PBEsol on HSE06 geometries run on w-aluminium nitride, hafnium–zirconium defect pair (Hf_Al–Zr_Al), charge -1, spin 1/2, about Cs symmetry, nucleus: Al with 4 N at 1.83 to 1.90 Å, 3.22 Å from the atom with the most spin, mean of 2 alike (remark: the isotropic part lacks core polarization) finished: isotropic hyperfine parameter a for ²⁷Al = 22.3 MHz, ²⁷Al dipolar hyperfine coupling b (A∥ = a_iso + 2b) = 1.26 MHz
PBEsol on HSE06 geometries run on alpha-Al2O3 (R-3c), Ta on Al's site, charge +1, spin 1/2, about C1 symmetry, nucleus: Al with 6 O at 1.84 to 1.98 Å, 3.29 Å from the atom with the most spin (remark: the isotropic part lacks core polarization) finished: isotropic hyperfine parameter a for ²⁷Al = 27.7 MHz, ²⁷Al dipolar hyperfine coupling b (A∥ = a_iso + 2b) = 1.41 MHz